DFT results

bare Rh(111), surface Rh atom (bonded to 2 H and 9 Rh; 0.1 Å above the adsorbate-free surface's top heavy atom) beside the adsorbed product of the step SiH3* → SiH2* + H* (earlier: SiH4 dissociates at its bond to H), coverage 1.01 per nm² by r2SCAN on r2SCAN+rVV10 geometries (remark: two H had left the Si atom beforehand, which the equation doesn't show; the product may have lower forms) → ground-state Bader charge of Rh 0.04 e, Bader charge on core-ionised Rh, counting the hole's positive charge -0.09 e